Calculated properties

tetragonal Li₂ZrHf (P4mm) by r²SCAN → D(E) averaged from about 0.2 eV below to about 0.2 eV above EF 0.531 states/eV per atom, average Fermi velocity 3.171 10⁵ m/s
rhombohedral Sc₂MgO (R3m) by WC → D(E) averaged from about 0.2 eV below to about 0.2 eV above EF 0.759 states/eV per atom, average Fermi velocity 2.640 10⁵ m/s
trigonal TaSnS₃Se (P3m1) by LDA → D(E) averaged from about 0.2 eV below to about 0.2 eV above EF 0.344 states/eV per atom
Rh2Zn4GeSi (P-6m2) by SOGGA → D(E) averaged from about 0.2 eV below to about 0.2 eV above EF 0.197 states/eV per atom
tetragonal FeSr₂O₂F₂ (I4/mmm), -3.6% uniaxial strain along [110], other dimensions held by r²SCAN → D(E) averaged from about 0.2 eV below to about 0.2 eV above EF 0.196 states/eV per atom, DOS spin polarization near EF -72.62 %, largest local magnetic moment (spin contribution) 3.266 μB, ΔE vs. the undeformed cell 13.20 meV atom⁻¹, uniaxial stress (tension positive) -8.224 GPa
YAg4Al (F-43m), on the lattice of YAg4In by GGA-PBEsol (remark: doubtful: the average over energy may be far from the value at the Fermi level itself, and can even change the other way) → D(E) averaged from about 0.2 eV below to about 0.2 eV above EF 0.179 states/eV per atom
tetragonal CuPd₂Zr (I4/mmm) by HSE → D(E) averaged from about 0.2 eV below to about 0.2 eV above EF 0.334 states/eV per atom, average Fermi velocity 6.162 10⁵ m/s
rhombohedral Ga₄InP₄Sb (R3m) by vdW-DF3-opt2 → D(E) averaged from about 0.2 eV below to about 0.2 eV above EF 0.125 states/eV per atom
tetragonal AuPd₂Sc₃ (P4/mmm), on the lattice of Sc3Pd2Ni by r²SCAN → D(E) averaged from about 0.2 eV below to about 0.2 eV above EF 0.635 states/eV per atom, unscreened plasma energy averaged over polarisation directions 6.329 eV, Drude ħω_p (ab-plane component) 6.517 eV, Drude plasma frequency for light polarized along c 5.936 eV, direction-averaged ρλ 8.261 10⁻¹⁶ Ω m², ρλ figure of merit for basal-plane transport 7.918 10⁻¹⁶ Ω m²
tetragonal MgLa₂Ca (P4/mmm) by mBEEF → D(E) averaged from about 0.2 eV below to about 0.2 eV above EF 0.818 states/eV per atom, average Fermi velocity 2.355 10⁵ m/s
cubic Cu₂CdMg (Fm-3m) by LDA → D(E) averaged from about 0.2 eV below to about 0.2 eV above EF 0.266 states/eV per atom, average Fermi velocity 12.47 10⁵ m/s
tetragonal YCaSe₂ (P4/mmm) by LDA → D(E) averaged from about 0.2 eV below to about 0.2 eV above EF 0.288 states/eV per atom, average Fermi velocity 8.080 10⁵ m/s, shear modulus (VRH average) 45.81 GPa, polycrystalline Young's modulus (Hill) 114.4 GPa, stiffness matrix element C11 132.5 GPa, stiffness matrix element C12 77.37 GPa
trigonal PtLaSb (P3m1) by HSE → D(E) averaged from about 0.2 eV below to about 0.2 eV above EF 0.302 states/eV per atom, average Fermi velocity 4.008 10⁵ m/s, shear modulus (VRH average) 36.84 GPa, polycrystalline Young's modulus (Hill) 98.03 GPa, stiffness matrix element C11 180.8 GPa, stiffness matrix element C12 123.0 GPa
orthorhombic CuCaC₂ (Amm2) by rev-vdW-DF2 → D(E) averaged from about 0.2 eV below to about 0.2 eV above EF 0.312 states/eV per atom, average Fermi velocity 4.355 10⁵ m/s
tetragonal AlGa₂Zr (I-4m2) by HSE03+SOC → D(E) averaged from about 0.2 eV below to about 0.2 eV above EF 0.263 states/eV per atom, average Fermi velocity 7.871 10⁵ m/s
rhombohedral Al₃Ga₂P₂N₃ (R3m) by mTASK → D(E) averaged from about 0.2 eV below to about 0.2 eV above EF 0.032 states/eV per atom
tetragonal FeCuBaYO₅ (P4mm), +2% uniaxial strain along [001], other dimensions held by r²SCAN (remark: not the ground state) → D(E) averaged from about 0.2 eV below to about 0.2 eV above EF 0.109 states/eV per atom, DOS spin polarization near EF 33.89 %, largest local magnetic moment (spin contribution) 3.798 μB, ΔE vs. the undeformed cell 1.564 meV atom⁻¹, uniaxial stress (tension positive) 1.872 GPa
tetragonal Nb₃TaSe₂ (P4mm), +3% biaxial strain in the (001) plane, other dimensions held by HSE12s+SOC → D(E) averaged from about 0.2 eV below to about 0.2 eV above EF 0.469 states/eV per atom
ZrTaAlC (P63mc) by HISS+SOC → D(E) averaged from about 0.2 eV below to about 0.2 eV above EF 0.256 states/eV per atom
cubic AlLu₃ (Pm-3m), on the lattice of La3Al by mBEEF → D(E) averaged from about 0.2 eV below to about 0.2 eV above EF 0.999 states/eV per atom, average Fermi velocity 3.632 10⁵ m/s
PdNi2Al (P4/mmm), at 5 GPa by r²SCAN+SOC → D(E) averaged from about 0.2 eV below to about 0.2 eV above EF 0.610 states/eV per atom, largest local magnetic moment (spin contribution) 0.413 μB, largest single-atom μ_orb (magnitude) 0.026 μB
orthorhombic AgPdO₂ (Pmmm), -2% biaxial strain in the (001) plane by rev-vdW-DF2 → D(E) averaged from about 0.2 eV below to about 0.2 eV above EF 0.487 states/eV per atom, average Fermi velocity 3.082 10⁵ m/s, ΔE vs. the undeformed cell 5.005 meV atom⁻¹, mean in-plane stress σ∥ (positive = tensile) -2.704 GPa
Ti4RuPd (P4/mmm), -1% biaxial strain in the (001) plane by HISS (remark: doubtful: the average over energy may be far from the value at the Fermi level itself, and can even change the other way) → D(E) averaged from about 0.2 eV below to about 0.2 eV above EF 0.526 states/eV per atom
cubic AlMn (Pm-3m), -1.6% biaxial strain in the (110) plane by GGA-PBEsol → D(E) averaged from about 0.2 eV below to about 0.2 eV above EF 1.038 states/eV per atom, average Fermi velocity 2.660 10⁵ m/s, DOS spin polarization near EF -83.38 %, largest local magnetic moment (spin contribution) 1.821 μB, mean in-plane stress σ∥ (positive = tensile) -5.354 GPa; vs experiment: unstrained AlMn (τ, P4/mmm): ordered moment = 1.94 μB (for Mn)
trigonal In₂NAs (P3m1) by AM05 → D(E) averaged from about 0.2 eV below to about 0.2 eV above EF 0.176 states/eV per atom, average Fermi velocity 3.845 10⁵ m/s
Mn2CdZnO4 (I-42m), on the lattice of Mg2CdZnO4 by LDA → D(E) averaged from about 0.2 eV below to about 0.2 eV above EF 0.230 states/eV per atom, DOS spin polarization near EF 84.70 %, largest local magnetic moment (spin contribution) 4.205 μB
orthorhombic Ti₄C₃N (Cmmm) by GGA-PBEsol → D(E) averaged from about 0.2 eV below to about 0.2 eV above EF 0.228 states/eV per atom
Ti4Ga2CN (P-3m1) by HSE (remark: doubtful: the average over energy may be far from the value at the Fermi level itself, and can even change the other way) → D(E) averaged from about 0.2 eV below to about 0.2 eV above EF 0.317 states/eV per atom
tetragonal NiCoZrSi₂ (I-4m2), +2% uniaxial strain along [001] by r²SCAN → D(E) averaged from about 0.2 eV below to about 0.2 eV above EF 0.412 states/eV per atom, DOS spin polarization near EF 6.55 %, largest local magnetic moment (spin contribution) 0.955 μB, ΔE vs. the undeformed cell 3.758 meV atom⁻¹, uniaxial stress (tension positive) 4.344 GPa
cubic CuPt₇ (Fm-3m) by HSE → D(E) averaged from about 0.2 eV below to about 0.2 eV above EF 0.773 states/eV per atom
hexagonal AlHfZr₆ (P-6m2), on the lattice of Ti6HfAl by GGA-PBEsol → D(E) averaged from about 0.2 eV below to about 0.2 eV above EF 0.584 states/eV per atom
tetragonal Au₃P₂ (P-4m2) by r²SCAN → D(E) averaged from about 0.2 eV below to about 0.2 eV above EF 0.409 states/eV per atom, unscreened plasma energy averaged over polarisation directions 6.902 eV, Drude ħω_p (ab-plane component) 7.654 eV, Drude plasma frequency for light polarized along c 5.074 eV, direction-averaged ρλ 9.654 10⁻¹⁶ Ω m², ρλ figure of merit for basal-plane transport 7.939 10⁻¹⁶ Ω m²